Q: What does r2SCAN+U give for CaV2P3O12 (C2)?
A: The root-mean-square displacement of Ca along one axis at 0 K is 0.053 Å, the root-mean-square displacement of V along one axis at 0 K is 0.038 Å, the root-mean-square displacement of P along one axis at 0 K is 0.039 Å and the root-mean-square displacement of O along one axis at 0 K is 0.061 Å.

Task: estimate the r2SCAN+rVV10 result for LiTeI4 (Cccm).
Answer: nearest-neighbour Te–I distance 2.93 Å and nearest-neighbour Li–I distance 2.97 Å

Task: estimate the r2SCAN+U result for GaCrB2O6 (R-3) (temp. 600 K).
Answer: cubic-to-harmonic force ratio in percent at classical thermal displacements 17, percentage share of four-phonon interactions in the scattering of heat-conducting phonons 6 and off-diagonal contribution to lattice thermal conductivity in percent 5

Q: What does r2SCAN meta-GGA give for Ta2CuLaO7Cl (P4/mmm) (remark: has imaginary modes; without LO-TO splitting)?
A: The highest optical phonon frequency at Γ is 1030 cm⁻¹.